Computed values

With r2SCAN+rVV10, we obtain for fluorinated m-HfO2(-111) (18.3 F/nm²) with adsorbed N2 (molecularly adsorbed at 0.76 per nm²) (remark: the surface is metastable, as it has a lower form) a Bader charge on the adsorbate (net, positive for electron loss) of 0.02 e and an adsorbate-induced shift of the vacuum level of -0.15 eV.